DFT results

Calculations on trigonal Cu$_3$Tb$_7$Te$_{12}$ in P31m, No. 157 with r2SCAN meta-GGA yield a mass density of 6.71 g/cm3 and a ΔE vs. competing phases of 34 meV per atom.

Calculations on orthorhombic InZnAsSe in Pmn2$_1$, No. 31 (temperature: 300, grain: 20) with HSE06 hybrid DFT yield a maximum directional lattice thermal conductivity κ$_{lat}$ at T = 300 K (BTE with HSE06 force constants) of 10.45 W/m-K, a direction-averaged LTC in the isotopically pure limit at 300 K (phonon BTE at the HSE06 level) of 10.33 W/m-K, a four-phonon scattering rate normalized to the total rate for heat-carrying phonons at 300 K (BTE at the HSE06 level) of 11.9 %, a phonon MFP at 50% of cumulative κ$_L$ at 300 K from the HSE06 Boltzmann transport equation of 159.1 nm, a κ$_{ph}$(300 K) along a from HSE06 Boltzmann transport calculations of 10.45 W/m-K and a κ$_L$ along b at 300 K (BTE, HSE06) of 10.34 W/m-K.

With r2SCAN with the gap of HSE06, with independent particles, we obtain for cubic perovskite barium zirconium oxide a largest principal refractive index at 450 nm of 2.11.

With r2SCAN meta-GGA, we obtain for rhombohedral Nb$_2$HfUC$_4$ in R3m, No. 160 (remark: the magnetic order is undecided) a maximum magnetic moment on an individual atom of 1.16 μB, a magnetization of 0.17 T, a Fermi-level spin polarization magnitude of 28 % and a ferromagnetic stabilization energy relative to the lowest competing magnetic order of 3 meV per magnetic atom.

With r2SCAN meta-GGA, we obtain for monoclinic ZrBiO$_4$ in P2/c, No. 13 a bulk modulus of 142 GPa.

Calculations on hexagonal Cd$_3$Tb in P6$_3$/mmc, No. 194 with linear response in r2SCAN yield a total EPC strength of 0.42.

Calculations on monoclinic EuB$_2$S$_4$ in P2$_1$/c, No. 14 with r2SCAN meta-GGA (remark: the magnetic order is undecided) yield a maximum magnetic moment on an individual atom of 6.85 μB, a magnetization of 0.63 T and a ferromagnetic stabilization energy relative to the lowest competing magnetic order of 1 meV per magnetic atom.

Calculations on a (021) slab of orthorhombic ZnCd$_3$O$_4$ in Cmmm, No. 65 with r2SCAN meta-GGA yield a γ$_{surf}$ of 0.64 J/m^2.